Computed values

Formula  System  Functional  Longest distance from Ni to its first shell of neighbours [Å]  Mean transverse strain [%]
MnP-type NiGe  uniaxial strain ∥ [001]: +2%  r2SCAN  2.882  -0.622